Calculated properties

- Ge4S7Se in R3m: PBE density 3.991 g/cm³, mean distance to the nearest neighbour 2.445 Å, lattice constant a 7.076 Å, lattice constant c 17.09 Å, mean distance from the Ge site to its 6 nearest neighbours 2.458 Å